DFT results

Compound	Case	Theory	Remark	Adsorption energy for molecular (undissociated) adsorption, negative if favorable [eV]
amorphous Al$_2$O$_3$ with 7.2×10¹⁴ OH/cm²	phenylphosphonic acid adsorbed, 1.11 nm² cell	ωB97M-V//r2SCAN+rVV10	not checked against measurements; includes a surface proton's move; one patch of a glass that a learned potential made; the slab has a lower form	-2.46
β-Si3N4(0001) with 6.0 OH and 6.0 NH per nm²	tricarbonyl(2,3-dimethylbutadiene)ruthenium adsorbed, 1.50 nm² cell	ωB97M-V//r2SCAN+rVV10	not checked against measurements; the slab has a lower form	-0.71
clean (0001) facet of Co	tetrakis(dimethylamido)hafnium adsorbed on a full inhibitor layer of ethanol (bound by EtOH → C2H5O* + ½ H2; 5.4 per nm²), 1.47 nm² cell	r2SCAN+rVV10	not checked against measurements	-0.67
bare TiSi$_2$ (C54) (001)	tricarbonyl(trimethylenemethane)ruthenium adsorbed on a full inhibitor layer of (dimethylamino)trimethylsilane (bound by SiMe3(NMe2) → SiC3H9* + C2H6N*; 1.3 per nm²), less one molecule per cell,, 1.57 nm² cell	optB88-vdW//r2SCAN+rVV10	not checked against measurements; the adsorbed molecule has taken so much charge that it has all but reacted; the slab has a lower form	-2.93
amorphous SiO$_2$ with 4.1×10¹⁴ OH/cm²	HfCl4 adsorbed on a full inhibitor layer of benzotriazole (bound by benzotriazole + OH* → C6H4N3* + H2O; 2.1 per nm²), 1.45 nm² cell	ωB97M-V//r2SCAN+rVV10	not checked against measurements; one patch of a glass that a learned potential made; the slab has a lower form	-1.22
Cu2O(100) with 5.6 bridging OH per nm² (a model of copper's native oxide)	tetrakis(dimethylamido)hafnium adsorbed on a full inhibitor layer of 3-hexyne (bound by hexyne + H* → C6H11*; 2.8 per nm²), less one molecule per cell,, 1.43 nm² cell	optB88-vdW//r2SCAN+rVV10	not checked against measurements	-1.07
bare Ru(0001)	(benzene)(1,3-cyclohexadiene)ruthenium adsorbed on a full inhibitor layer of acetic acid (bound by AcOH → C2H3O2* + ½ H2; 7.6 per nm²), 1.57 nm² cell	r2SCAN+rVV10	not checked against measurements	-0.43
2×1 reconstruction of the Si$_{0.5}$Ge$_{0.5}$ (100) surface terminated with one hydrogen per dimerized atom	(dimethylamino)trimethylsilane adsorbed, 1.22 nm² cell	rev-vdW-DF2//r2SCAN+rVV10	not checked against measurements; one random arrangement of the alloy	-0.46
clean (110) facet of W	MoOF4 adsorbed on a full inhibitor layer of acetic acid (bound by AcOH → C2H3O2* + ½ H2; 7.4 per nm²), 1.48 nm² cell	rev-vdW-DF2//r2SCAN+rVV10	not checked against measurements; the adsorbed precursor is ionized, so this holds only at about one per cell	-1.23
OH-terminated disordered RuO$_2$ layer on Ru(0001) at 3.8 OH/nm², modelling native ruthenium oxide	MoCl5 adsorbed on a full inhibitor layer of (dimethylamino)trimethylsilane (bound by SiMe3(NMe2) + H* → SiC3H9* + C2H7N; 2.5 per nm²), less one molecule per cell,, 1.57 nm² cell	r2SCAN+rVV10	not checked against measurements; includes a rearrangement of the surface; one patch of a glass that a learned potential made	-1.54
amorphous Ta2O5 with 4.7 OH per nm²	MoO2Cl2 adsorbed, 1.27 nm² cell	rev-vdW-DF2//r2SCAN+rVV10	not checked against measurements; includes a surface proton's move; one patch of a glass that a learned potential made; the slab has a lower form	-1.54
amorphous TiO2 with 4.1 OH per nm²	bis(ethylcyclopentadienyl)ruthenium adsorbed on a full inhibitor layer of pyridine (bound by pyridine + H* → C5H6N*; 1.4 per nm²), 1.46 nm² cell	optB88-vdW//r2SCAN+rVV10	not checked against measurements; one patch of a glass that a learned potential made; the reference layer relaxed to a lower form	-1.20
clean (111) facet of Cu	(dimethylamino)trimethylsilane adsorbed, 0.88 nm² cell	RPBE//r2SCAN+rVV10	not checked against measurements	0.76
amorphous MoO$_3$ with 4.1 OH/nm² (model of the native oxide on Mo)	HfCl4 adsorbed on a full inhibitor layer of 3-hexyne (bound by hexyne + H* → C6H11*; 2.7 per nm²), less one molecule per cell,, 1.46 nm² cell	HSE06-D3(BJ)//r2SCAN+rVV10	not checked against measurements; one patch of a glass that a learned potential made	-1.07
clean (110) facet of Mo	triethylaluminium adsorbed on a full inhibitor layer of aniline (bound by aniline → C6H6N* + ½ H2; 2.6 per nm²), 1.54 nm² cell	r2SCAN+rVV10	not checked against measurements	-1.13
amorphous WO$_3$, OH coverage 4.1 nm⁻² (native WOx model)	(benzene)(1,3-cyclohexadiene)ruthenium adsorbed, 1.46 nm² cell	HSE06-D3(BJ)//r2SCAN+rVV10	not checked against measurements; one patch of a glass that a learned potential made	-0.92
amorphous HfO$_2$ with 6.7×10¹⁴ OH/cm²	H2O adsorbed on a full inhibitor layer of pyrrole (bound by pyrrole + OH* → C4H4N* + H2O; 3.3 per nm²), 1.19 nm² cell	HSE06-D3(BJ)//r2SCAN+rVV10	r2SCAN+rVV10 missed its lab check on layers' densities and losses; one patch of a glass that a learned potential made	-0.99
hydroxylated monoclinic ZrO$_2$($\bar{1}$11) with 4.5 bridging OH nm⁻²	RuO4 adsorbed, 1.33 nm² cell	HSE06-D3(BJ)//r2SCAN+rVV10	not checked against measurements; includes a rearrangement of the surface	-1.30
bare TiN(100)	MoF6 adsorbed on a full inhibitor layer of acetic acid (bound by AcOH → C2H3O2* + ½ H2; 5.6 per nm²), less one molecule per cell,, 1.78 nm² cell	optB88-vdW//r2SCAN+rVV10	not checked against measurements	-3.47
Si(100)-(2×1), with one H on each dimer atom	SiH2I2 adsorbed, 1.18 nm² cell	rev-vdW-DF2//r2SCAN+rVV10	not checked against measurements	-0.38